Computed values

Task: estimate the DFT (r2SCAN) result for Ba₄PtS₃ in P4/mmm.
Answer: density ρ 5.28 g/cm³, decomposition energy ΔEd (compound minus competing phases) 38 meV atom⁻¹ and cohesive energy 4.84 eV atom⁻¹

Q: What does DFT (r2SCAN) give for Ni₁₁P₅ in P1?
A: The density ρ is 7.41 g/cm³, the decomposition energy ΔEd (compound minus competing phases) is 19 meV atom⁻¹, the cohesive energy is 4.74 eV atom⁻¹ and the DOS at the Fermi level is 0.52 per eV per atom.

Task: estimate the DFT (r2SCAN) result for RhIn₂ in P4/mmm.
Answer: density ρ 8.71 g/cm³, cohesive energy 3.84 eV atom⁻¹ and DOS at the Fermi level 0.455 per eV per atom

Task: estimate the r²SCAN+rVV10 result for Ag₄I₃Cl in Pm-3m.
Answer: density ρ 6.69 g/cm³, decomposition energy ΔEd (compound minus competing phases) 31 meV atom⁻¹ and cohesive energy 2.63 eV atom⁻¹